First-principles data

Formula, Space group, Functional, Result
orthorhombic EuFeO5Sr2, Fmmm, r2SCAN+U, electron effective mass along [100] 12 mₑ; electron effective mass along b 16 mₑ
SmYGeI2, P3m1, r2SCAN+rVV10, in-plane electron effective mass m*ab 0.24 mₑ; electron effective mass along c 1.3 mₑ